Simulation summary

Compound  Space group  System  Method  Remark  Result
m-hafnium oxide  -  -  PBEsol  doubtful  directionally averaged hole effective mass (harmonic mean) 2.616 m_e
B-tantalum pentoxide  -  -  r2SCAN  -  directionally averaged hole effective mass (harmonic mean) 3.899 m_e
Ge₂SnTiO₆  P4/mmm  -  PBEsol  doubtful  directionally averaged hole effective mass (harmonic mean) 1.322 m_e
LuYO₃  P3m1  (0001) biaxial strain, ε = -1.5%  PBE  -  directionally averaged hole effective mass (harmonic mean) 0.883 m_e; ΔE vs. the undeformed cell 5.695 meV atom⁻¹; mean biaxial stress (tension positive) -4.476 GPa